Computed values

r2SCAN on r2SCAN+rVV10 geometries gives a C atom (in C4H12N2Zr; bonded to 3 H and N; one of 4 alike) of the adsorbed product of the step O-H* + O-Zr(NMe2)3* → (O)2Zr(NMe2)2* + HNMe2 (earlier: Zr(NMe2)4 binds at O-H and loses NMe2 as HNMe2) on a-SiO2 (4.1 OH/nm²) (coverage 0.69 per nm²) (remark: one small patch, and a learned potential made the glass; the surface is metastable, as it has a lower form; the product may have lower forms) a Bader charge of C (ground state) of 0.42 e, a Bader charge of C (with the core hole, counting its charge) of -0.74 e, an adsorbate's gain of Bader electrons with the core hole (which overstates the charge transfer) of 0.11 and a range of the initial-state C 1s shifts over the like atoms (highest less lowest) of 0.31 eV.